[r2SCAN] ZnBa₂B₂S₆ (C2/m): energy above hull = 91 meV/atom, cohesive energy = 4.53 eV/atom, density = 3.71 g/cm³